DFT results

BEEF-vdW run on (110) AsIn2N surface in Pmc21, film thickness 6.7 Å finished: calculated Eg^dir = 0.909 eV
hybrid DFT (HSE06) run on (010) Ag2RaS4Sn surface in I222, film thickness 7.2 Å finished: calculated Eg^dir = 2.806 eV